compound; symmetry; case; functional; result
HgMnAl4Se8; No. 81; -; DFT (r2SCAN); "elastic shear modulus 21 GPa; E-modulus 54 GPa"
TiBr; No. 225; no spin; DFT (r2SCAN); "ρ 5.65 g/cc; cohesive energy 2.88 eV/atom; total DOS at the Fermi energy 1.515 per eV per atom"